Simulation summary

| Compound | Space group | Case | Method | Remark | Result |
|---|---|---|---|---|---|
| MoP | P-6m2 | free-standing 1.13 nm thick (11-20) film, 7 atomic layers, 300 K, current along [0001] | PBEsol on rescaled r2SCAN geometries | not checked against measurements; functionals differ widely on its moments; very sensitive to the Fermi level | ballistic conductance per width 6.47 G₀/nm; ballistic conductance per cross-sectional area 0.445 ×10¹⁵ S/m²; ratio to the bulk's ballistic conductance per area 0.587; ratio to the bulk's conductivity (at the same constant relaxation time) 0.242 |
| tetragonal TaAs | I41md, no. 109 | free-standing (112) nanofilm (thickness 0.67 nm), 6 atomic layers, unlike faces with the top one Ta-terminated, 300 K, current along [1-10] | PBEsol on rescaled r2SCAN geometries | not checked against measurements; functionals differ widely on its moments; very sensitive to the Fermi level | ballistic conductance per width (Fermi level shifted by -0.2 eV) 3.69 G₀/nm; ballistic conductance per width (Fermi level shifted by -0.1 eV) 2.95 G₀/nm; ballistic conductance per width (Fermi level shifted by +0.1 eV) 3.85 G₀/nm; ballistic conductance per width (Fermi level shifted by +0.2 eV) 3.00 G₀/nm |
| cubic CoSi2 | Fm-3m, no. 225 | free-standing (111) nanofilm (thickness 0.61 nm), 6 atomic layers, both faces Si-terminated and cut 0.77 Å above the next Co layer, with 8.2 O atoms/nm² adsorbed in an ordered layer on the top face, 300 K, current along [10-1] | PBEsol on rescaled r2SCAN geometries | not checked against measurements | ballistic conductance per width (Fermi level shifted by -0.2 eV) 4.55 G₀/nm; ballistic conductance per width (Fermi level shifted by -0.1 eV) 6.12 G₀/nm; ballistic conductance per width (Fermi level shifted by +0.1 eV) 5.32 G₀/nm; ballistic conductance per width (Fermi level shifted by +0.2 eV) 4.71 G₀/nm |
| hexagonal WC | P-6m2, no. 187 | free-standing (0001) nanofilm (thickness 1.85 nm), 13 atomic layers, both faces W-terminated, 300 K, current along [1-100] | PBEsol + non-self-consistent spin-orbit coupling on rescaled r2SCAN geometries | not checked against measurements | ballistic conductance per width (Fermi level shifted by -0.2 eV) 10.0 G₀/nm; ballistic conductance per width (Fermi level shifted by -0.1 eV) 9.69 G₀/nm; ballistic conductance per width (Fermi level shifted by +0.1 eV) 7.92 G₀/nm; ballistic conductance per width (Fermi level shifted by +0.2 eV) 8.20 G₀/nm |
| tetragonal NbP | I41md, no. 109 | free-standing (112) nanofilm (thickness 0.66 nm), 6 atomic layers, unlike faces with the top one Nb-terminated, 300 K, current along [1-10] | PBEsol + non-self-consistent spin-orbit coupling on rescaled r2SCAN geometries | not checked against measurements; functionals differ widely on its moments | ballistic conductance per width (Fermi level shifted by -0.2 eV) 3.32 G₀/nm; ballistic conductance per width (Fermi level shifted by -0.1 eV) 3.50 G₀/nm; ballistic conductance per width (Fermi level shifted by +0.1 eV) 4.09 G₀/nm; ballistic conductance per width (Fermi level shifted by +0.2 eV) 4.30 G₀/nm |
| cubic Ir | Fm-3m, no. 225 | free-standing (110) nanofilm (thickness 1.09 nm), 8 atomic layers, with 9.5 O atoms/nm² adsorbed in an ordered layer on the top face, 300 K, current along [001] | RPBE on rescaled r2SCAN geometries | not checked against measurements | ballistic conductance per width 14.8 G₀/nm; ballistic conductance per cross-sectional area 1.04 ×10¹⁵ S/m²; ratio to the bulk's ballistic conductance per area 0.518; ratio to the bulk's conductivity (at the same constant relaxation time) 0.232 |
| hexagonal NbSi2 | P6222, no. 180 | free-standing (10-10) nanofilm (thickness 0.37 nm), 5 atomic layers, both faces Si-terminated and cut 0.66 Å above the next Si layer, 300 K, current along [1-210] | RPBE on rescaled r2SCAN geometries | not checked against measurements; very sensitive to the Fermi level | ballistic conductance per width 3.34 G₀/nm; ballistic conductance per cross-sectional area 0.694 ×10¹⁵ S/m²; ratio to the bulk's ballistic conductance per area 1.96; ratio to the bulk's conductivity (at the same constant relaxation time) 2.23 |
| cubic Pt | Fm-3m, no. 225 | free-standing (100) nanofilm (thickness 0.39 nm), 2 atomic layers, 300 K, current along [001] | RPBE on rescaled PBEsol geometries | not checked against measurements | ballistic conductance per width 8.26 G₀/nm; ballistic conductance per cross-sectional area 1.60 ×10¹⁵ S/m²; ratio to the bulk's ballistic conductance per area 0.778; ratio to the bulk's conductivity (at the same constant relaxation time) 0.569 |
| cubic RuAl | Pm-3m, no. 221 | free-standing (110) nanofilm (thickness 0.63 nm), 3 atomic layers, with 7.9 H atoms/nm² adsorbed in an ordered layer on the top face, 300 K, current along [1-10] | RPBE on rescaled r2SCAN geometries | not checked against measurements; functionals differ widely on its moments | ballistic conductance per width (Fermi level shifted by -0.2 eV) 6.76 G₀/nm; ballistic conductance per width (Fermi level shifted by -0.1 eV) 5.89 G₀/nm; ballistic conductance per width (Fermi level shifted by +0.1 eV) 5.99 G₀/nm; ballistic conductance per width (Fermi level shifted by +0.2 eV) 5.74 G₀/nm |
| cubic NiAl | Pm-3m, no. 221 | free-standing (100) nanofilm (thickness 1.29 nm), 9 atomic layers, both faces Al-terminated, with 6.1 O atoms/nm² adsorbed in an ordered layer on the top face, 300 K, current along [011] | RPBE on rescaled r2SCAN geometries | not checked against measurements | ballistic conductance per width (Fermi level shifted by -0.2 eV) 13.9 G₀/nm; ballistic conductance per width (Fermi level shifted by -0.1 eV) 13.7 G₀/nm; ballistic conductance per width (Fermi level shifted by +0.1 eV) 14.4 G₀/nm; ballistic conductance per width (Fermi level shifted by +0.2 eV) 14.9 G₀/nm |
| orthorhombic PtSi | Pnma, no. 62 | free-standing (100) nanofilm (thickness 1.12 nm), 16 atomic layers, both faces Si-terminated and cut 0.96 Å above the next Pt layer, 300 K, current along [001] | r²SCAN | not checked against measurements | ballistic conductance per width 3.30 G₀/nm; ballistic conductance per cross-sectional area 0.228 ×10¹⁵ S/m²; ratio to the bulk's ballistic conductance per area 0.582; ratio to the bulk's conductivity (at the same constant relaxation time) 0.382 |
| orthorhombic NiSi | Pnma, no. 62 | free-standing (010) nanofilm (thickness 0.67 nm), 4 atomic layers, with 3.5 H atoms/nm² adsorbed in an ordered layer on the top face, 300 K, current along [100] | RPBE on rescaled r2SCAN geometries | not checked against measurements | ballistic conductance per width 4.37 G₀/nm; ballistic conductance per cross-sectional area 0.500 ×10¹⁵ S/m²; ratio to the bulk's ballistic conductance per area 0.784; ratio to the bulk's conductivity (at the same constant relaxation time) 0.465; ratio to the clean film's ballistic conductance (along the same crystal direction) 0.766 |
| CoSi | P213 | free-standing 1.1 nm thick (100) film, 20 atomic layers, both faces Co/Si-terminated and cut 0.87 Å above the next Co/Si layer, with 5.2 O atoms/nm² adsorbed in an ordered layer on the top face, 300 K, current along the more conductive in-plane <100> axis | r²SCAN | not checked against measurements; magnetic here, unlike the bulk, perhaps spuriously | ballistic conductance per width 2.90 G₀/nm; ballistic conductance per cross-sectional area 0.205 ×10¹⁵ S/m²; ratio to the bulk's ballistic conductance per area 3.13; ratio to the bulk's conductivity (at the same constant relaxation time) 3.60; share of the ballistic conductance in the majority spin channel 58 % |
| Rh | Fm-3m | free-standing 0.76 nm thick (100) film, 4 atomic layers, with 6.9 F atoms/nm² adsorbed in an ordered layer on the top face, 300 K, current along [011] | r²SCAN | not checked against measurements; magnetic here, unlike the bulk, perhaps spuriously; functionals differ widely on its moments | ballistic conductance per width (Fermi level shifted by -0.2 eV) 15.8 G₀/nm; ballistic conductance per width (Fermi level shifted by -0.1 eV) 14.6 G₀/nm; ballistic conductance per width (Fermi level shifted by +0.1 eV) 11.8 G₀/nm; ballistic conductance per width (Fermi level shifted by +0.2 eV) 11.0 G₀/nm |
| cubic Mo | Im-3m, no. 229 | free-standing (111) nanofilm (thickness 2.28 nm), 25 atomic layers, 300 K, current along [1-21] | RPBE on rescaled r2SCAN geometries | not checked against measurements | ballistic conductance per width 14.3 G₀/nm; ballistic conductance per cross-sectional area 0.485 ×10¹⁵ S/m²; ratio to the bulk's ballistic conductance per area 0.401; ratio to the bulk's conductivity (at the same constant relaxation time) 0.170 |
| tetragonal TiAl | P4/mmm, no. 123 | free-standing (111) nanofilm (thickness 0.92 nm), indices of the four-atom cell, 4 atomic layers, 300 K, current along [1-10] | r²SCAN | not checked against measurements; magnetic here, unlike the bulk, perhaps spuriously; functionals differ widely on its moments | ballistic conductance per width 5.36 G₀/nm; ballistic conductance per cross-sectional area 0.449 ×10¹⁵ S/m²; ratio to the bulk's ballistic conductance per area 0.534; ratio to the bulk's conductivity (at the same constant relaxation time) 0.392; share of the ballistic conductance in the majority spin channel 44 % |
| cubic Co | Fm-3m, no. 225 | free-standing (100) nanofilm (thickness 1.21 nm), 7 atomic layers, 300 K, current along [001] | r2SCAN on rescaled PBEsol geometries | not checked against measurements | ballistic conductance per width (Fermi level shifted by -0.2 eV) 19.0 G₀/nm; ballistic conductance per width (Fermi level shifted by -0.1 eV) 18.8 G₀/nm; ballistic conductance per width (Fermi level shifted by +0.1 eV) 20.2 G₀/nm; ballistic conductance per width (Fermi level shifted by +0.2 eV) 20.8 G₀/nm |
| cubic Au | Fm-3m, no. 225 | free-standing (111) nanofilm (thickness 1.43 nm), 6 atomic layers, 300 K, current along [1-21] | r²SCAN | not checked against measurements | ballistic conductance per width (Fermi level shifted by -0.2 eV) 15.2 G₀/nm; ballistic conductance per width (Fermi level shifted by -0.1 eV) 15.5 G₀/nm; ballistic conductance per width (Fermi level shifted by +0.1 eV) 15.6 G₀/nm; ballistic conductance per width (Fermi level shifted by +0.2 eV) 15.8 G₀/nm |
| cubic Ta | Im-3m, no. 229 | free-standing (110) nanofilm (thickness 0.7 nm), 3 atomic layers, 300 K, current along [001] | r²SCAN | not checked against measurements | ballistic conductance per width 16.6 G₀/nm; ballistic conductance per cross-sectional area 1.83 ×10¹⁵ S/m²; ratio to the bulk's ballistic conductance per area 1.04; ratio to the bulk's conductivity (at the same constant relaxation time) 0.998 |
| Al3Sc | Pm-3m | free-standing 0.72 nm thick (110) film, 5 atomic layers, both faces Al-terminated, with 4.2 F atoms/nm² adsorbed in an ordered layer on the top face, 300 K, current along [1-10] | RPBE on rescaled r2SCAN geometries | not checked against measurements | ballistic conductance per width (Fermi level shifted by -0.2 eV) 5.70 G₀/nm; ballistic conductance per width (Fermi level shifted by -0.1 eV) 5.70 G₀/nm; ballistic conductance per width (Fermi level shifted by +0.1 eV) 4.59 G₀/nm; ballistic conductance per width (Fermi level shifted by +0.2 eV) 4.19 G₀/nm |
| Mo3Si | Pm-3n | free-standing 0.78 nm thick (110) film, 9 atomic layers, both faces Si-terminated, 300 K, current along [001] | PBEsol + non-self-consistent spin-orbit coupling on rescaled r2SCAN geometries | not checked against measurements | ballistic conductance per width (Fermi level shifted by -0.2 eV) 3.74 G₀/nm; ballistic conductance per width (Fermi level shifted by -0.1 eV) 5.00 G₀/nm; ballistic conductance per width (Fermi level shifted by +0.1 eV) 5.57 G₀/nm; ballistic conductance per width (Fermi level shifted by +0.2 eV) 6.22 G₀/nm |
| cubic Al | Fm-3m, no. 225 | free-standing (111) nanofilm (thickness 1.38 nm), 6 atomic layers, 300 K, current along [10-1] | RPBE on rescaled r2SCAN geometries | not checked against measurements | ballistic conductance per width (Fermi level shifted by -0.2 eV) 23.2 G₀/nm; ballistic conductance per width (Fermi level shifted by -0.1 eV) 24.4 G₀/nm; ballistic conductance per width (Fermi level shifted by +0.1 eV) 23.0 G₀/nm; ballistic conductance per width (Fermi level shifted by +0.2 eV) 22.1 G₀/nm |
| cubic RhAl | Pm-3m, no. 221 | free-standing (110) nanofilm (thickness 0.21 nm), 1 atomic layer, 300 K, current along [001] | RPBE on rescaled r2SCAN geometries | not checked against measurements | ballistic conductance per width 3.86 G₀/nm; ballistic conductance per cross-sectional area 1.40 ×10¹⁵ S/m²; ratio to the bulk's ballistic conductance per area 2.92; ratio to the bulk's conductivity (at the same constant relaxation time) 1.58; share of the ballistic conductance in the majority spin channel 23 % |
| Os | P63/mmc | free-standing 0.41 nm thick (11-20) film, 3 atomic layers, 300 K, current along [0001] | r²SCAN | not checked against measurements; magnetic here, unlike the bulk, perhaps spuriously; functionals differ widely on its moments; another spin state competes | ballistic conductance per width (Fermi level shifted by -0.2 eV) 5.59 G₀/nm; ballistic conductance per width (Fermi level shifted by -0.1 eV) 4.22 G₀/nm; ballistic conductance per width (Fermi level shifted by +0.1 eV) 4.46 G₀/nm; ballistic conductance per width (Fermi level shifted by +0.2 eV) 5.36 G₀/nm |